Simulation summary

Compound, Case, Functional, "d_In–O (newly formed bond, final state) [Å]"
"(0001) surface of α-Al₂O₃, hydroxylated with 15.3 bridging OH per nm²", "reaction O-H* + In(NMe2)3 → O-In(NMe2)2* + HNMe2 (first ligand exchange), 1.37 nm² cell", r2SCAN+rVV10, 2.04